Computed values

Compound, Symmetry, Functional, Remark, Magnetic moment [μB/atom]
tetragonal PdV3Zn8, "P4/mmm, No. 123", r2SCAN meta-GGA, not the ground state, 0.40